crystal, space group, case, theory, result
tetragonal magnesium rhodium cobalt carbide (MgRhCo2C), #123, +0.75% equibiaxial strain in (001), SevenNet-0 (machine-learned potential), energy difference ΔE with respect to the unstrained lattice 1.283 meV per atom; average in-plane stress (tensile positive) 2.291 GPa
trigonal Hg3SSe2, #156, uniaxial strain ε = -2% along [0001], DFT (r2SCAN), energy difference ΔE with respect to the unstrained lattice 2.137 meV per atom; σ_uniaxial (tensile > 0) -1.164 GPa